r²SCAN+rVV10 run on SiH4 on am-Al2O3 with a surface OH concentration of 7.2×10¹⁴ cm⁻², coverage 0.90 × 10¹⁴ cm⁻², molecular state (remark: one small patch, and a learned potential made the glass; the surface is metastable, as it has a lower form; a bond of the surface opens) finished: closest-contact distance between adsorbate Si and surface O atoms not bonded to each other = 2.88 Å, largest Δd(Si-H) on adsorption = 0.015 Å
r²SCAN+rVV10 run on trisilylamine adsorbed on α-quartz SiO2(0001) with 9.7 geminal silanols per nm², coverage 0.70 × 10¹⁴ cm⁻², molecular state finished: closest-contact distance between adsorbate Si and surface O atoms not bonded to each other = 3.21 Å